Simulation summary

Within TASK, B2NP (#122) is found to have a computed Eg of 2.9 eV.
ordered PdAl0.5Ga0.5 (#123) was studied in PET-OMat-S (machine-learned potential), where its elastic stiffness coefficient c44 equals 59.41 GPa, its VRH Poisson's ratio equals 0.374, its polycrystalline longitudinal sound velocity equals 4.673 km/s, its polycrystalline transverse sound velocity equals 2.097 km/s and its elastic Debye temperature θD equals 286.7 K.